Task: estimate the r2SCAN+rVV10 result for initially bare tetragonal SrTiO3(001), SrO-ended, after replacing 14.9 O per nm² by S (1.21 nm² cell) (remark: a rebuilt layer, which a real surface needn't reach; the slab may be too thin).
Answer: nbb,broken per simulation cell 18

Q: What does r2SCAN+rVV10 give for a rearranged form of bare monoclinic ZrO2(001), after adsorbing 11.2 HF per nm² (1.07 nm² cell) (remark: a rebuilt layer, which a real surface needn't reach)?
A: The nbb,broken per simulation cell is 4.

Task: estimate the r2SCAN+rVV10 result for (001)-oriented anatase-phase TiO2 with HCl adsorbed on its previously bare surface at an areal density of 10.9 nm⁻² (1.28 nm² cell) (remark: a rebuilt layer, which a real surface needn't reach; the starting surface has a lower form).
Answer: nbb,broken per simulation cell 11

Task: estimate the r2SCAN+rVV10 result for Ta(110) slab, initially bare, with O surface coverage of 9.8 atoms per square nanometre (0.92 nm² cell).
Answer: nbb,broken per simulation cell 0

Task: estimate the r2SCAN+rVV10 result for β-Si3N4(10-10) with 4.5 NH2 and 4.5 NH per nm², in which Cl has replaced 3.0 NH2 per nm² (1.32 nm² cell).
Answer: nbb,broken per simulation cell 0

Q: What does r2SCAN+rVV10 give for initially bare VN(100), after replacing 6.0 N per nm² by 3 Cl each (0.67 nm² cell) (remark: a rebuilt layer, which a real surface needn't reach; its electronic state is in doubt)?
A: The nbb,broken per simulation cell is 7.